First-principles data

1. LaScBi2O6 (space group R3), silicon incorporated on the bismuth sublattice (site 2 of 2), 1 in 6: HSE06 (remark: doubtful) net μ_spin per cell 0.500 μ_B, maximum local spin moment 0.036 μ_B
2. CdSnZn2Te4 (space group I-4), antimony incorporated on the cadmium sublattice, 1 in 4: PBEsol (remark: doubtful) net μ_spin per cell 0.250 μ_B, maximum local spin moment 0.072 μ_B
3. copper(I) tetracyanoborate (space group P-43m), cobalt incorporated on the boron sublattice, 1 in 4: r²SCAN net μ_spin per cell 2 μ_B, maximum local spin moment 1.199 μ_B
4. zinc-blende gallium nitride, lithium incorporated on the gallium sublattice, 1 in 16: BEEF-vdW (remark: doubtful: the moment doesn't fit the electron count, so bands are partly filled on this k-mesh) net μ_spin per cell 1.833 μ_B, maximum local spin moment 0.219 μ_B
5. Sc2Ga2GeO8 (space group C2/m), neutral scandium monovacancy, 26-atom cell: LDA (remark: doubtful: the moment doesn't fit the electron count, so bands are partly filled on this k-mesh) net μ_spin per cell 1.933 μ_B, maximum local spin moment 0.641 μ_B
6. Ga4B2As5Sb (space group P3m1), neutral B vacancy (site 1 of 2), 36-atom cell: PBEsol (remark: doubtful: the moment doesn't fit the electron count, so bands are partly filled on this k-mesh) net μ_spin per cell 0.898 μ_B, maximum local spin moment 0.049 μ_B
7. Ba4NiSbO8 (space group P2/m), lutetium incorporated on the barium sublattice (site 2 of 2), 1 in 8: r²SCAN net μ_spin per cell 3 μ_B, maximum local spin moment 1.375 μ_B
8. KEuSiS4 (space group P2_1/m), neutral silicon monovacancy, 28-atom cell: HSE12 net μ_spin per cell 24 μ_B, maximum local spin moment 6.394 μ_B
9. tetragonal STO, bismuth incorporated on the strontium sublattice, 1 in 8: r²SCAN (remark: doubtful) net μ_spin per cell 0.451 μ_B, maximum local spin moment 0.058 μ_B
10. CdI2-type hafnium disulfide, manganese incorporated on the hafnium sublattice, 1 in 9: PBEsol+SOC net μ_spin per cell 3 μ_B, maximum local spin moment 2.911 μ_B, highest atom-resolved orbital moment m_L in absolute value 0.003 μ_B
11. KHClI (space group Pm), neutral chlorine monovacancy, 32-atom cell: PBEsol net μ_spin per cell 1 μ_B, maximum local spin moment 0.493 μ_B
12. RbICl (space group P-1), barium incorporated on the rubidium sublattice, 1 in 10: BEEF-vdW net μ_spin per cell 1.003 μ_B, maximum local spin moment 0.320 μ_B
13. Fe5B2Si (space group I4/mcm), aluminum incorporated on the boron sublattice, 1 in 8: r2SCAN+rVV10 (remark: doubtful) net μ_spin per cell 44.95 μ_B
14. Ba3NiGe2O8 (space group P-3m1), nitrogen incorporated on the oxygen sublattice (5-fold site), 1 in 16: PBEsol net μ_spin per cell 5 μ_B, maximum local spin moment 1.676 μ_B
15. 2H-BaNiO3 (space group P63/mmc), Mo substituting for Ni, 25% Mo: PBEsol+SOC net μ_spin per cell 1.997 μ_B, maximum local spin moment 1.357 μ_B, highest atom-resolved orbital moment m_L in absolute value 0.113 μ_B
16. Na2LiRhH6 (space group Fm-3m), Mg substituting for Li, 1 in 4: DD-r2SCANH (remark: doubtful) net μ_spin per cell 0.500 μ_B, maximum local spin moment 0.079 μ_B
17. Sc2SiO5 (space group I41/amd), neutral O vacancy (4-fold site), 32-atom cell: r²SCAN (remark: doubtful: the moment doesn't fit the electron count, so bands are partly filled on this k-mesh) net μ_spin per cell 1.335 μ_B, maximum local spin moment 0.120 μ_B
18. elpasolite Cs2NaSbCl6, neutral interstitial lithium, 30-atom cell: r²SCAN net μ_spin per cell 1 μ_B, maximum local spin moment 0.353 μ_B
19. ilmenite-type magnesium metagermanate, ruthenium incorporated on the germanium sublattice, 1 in 8: r²SCAN net μ_spin per cell 2 μ_B, maximum local spin moment 1.566 μ_B
20. Mg3MnO4 (space group Pmmm), fluorine incorporated on the oxygen sublattice (site 1 of 3), 1 in 16: WC+U (remark: doubtful) net μ_spin per cell 0.000 μ_B, maximum local spin moment 4.458 μ_B
21. NaNiSO4F (space group C2/c), lithium incorporated on the sodium sublattice, 1 in 4: r2SCAN+rVV10 (remark: not the ground state) net μ_spin per cell 8 μ_B, maximum local spin moment 1.731 μ_B
22. YCuS2 (space group Pnma), arsenic incorporated on the sulfur sublattice (4-fold site), 1 in 16: PBEsol (remark: doubtful: the moment doesn't fit the electron count, so bands are partly filled on this k-mesh) net μ_spin per cell 0.668 μ_B, maximum local spin moment 0.155 μ_B
23. tetragonal hafnia, vanadium incorporated on the hafnium sublattice, 1 in 16: r²SCAN net μ_spin per cell 1 μ_B, maximum local spin moment 0.818 μ_B
24. stannite CuMn2InSe4, neutral manganese monovacancy, 32-atom cell: r²SCAN net μ_spin per cell 3 μ_B, maximum local spin moment 4.391 μ_B
25. ZrNbO4F (space group P2221), La substituting for Zr, 1 in 4: r2SCAN0 (remark: doubtful) net μ_spin per cell 0.500 μ_B, maximum local spin moment 0.088 μ_B
26. Cd3Ga2GeO8 (space group Cm), neutral cadmium monovacancy (site 2 of 3), 28-atom cell: LDA net μ_spin per cell 2 μ_B, maximum local spin moment 0.649 μ_B
27. Li2MgCoF6 (space group R3), zinc incorporated on the lithium sublattice (6-fold site), 1 in 8: PBEsol net μ_spin per cell 11 μ_B, maximum local spin moment 2.493 μ_B
28. Ga3AlB4N8 (space group Cm), neutral gallium monovacancy (site 1 of 2), 32-atom cell: r2SCAN-L (remark: doubtful: the moment doesn't fit the electron count, so bands are partly filled on this k-mesh) net μ_spin per cell 1.733 μ_B, maximum local spin moment 0.536 μ_B
29. TlPbBr3 (space group Cmcm), selenium incorporated on the bromine sublattice (2-fold site), 1 in 18: r2SCAN+rVV10 net μ_spin per cell 1 μ_B, maximum local spin moment 0.752 μ_B
30. K3YbV2O8 (space group P-3m1), neutral K vacancy (20-fold site), 28-atom cell: mTASK (remark: 4f levels left out; 4f moments left out) net μ_spin per cell 1 μ_B, maximum local spin moment 0.174 μ_B
31. In8Te3Se4S (space group P3m1), neutral indium monovacancy (site 4 of 8), 48-atom cell: DD-RSH-CAM (remark: doubtful) net μ_spin per cell 1 μ_B
32. NaLi2MoF6 (space group R-3), O substituting for F, 1 in 24: PBEsol net μ_spin per cell 11 μ_B, maximum local spin moment 1.912 μ_B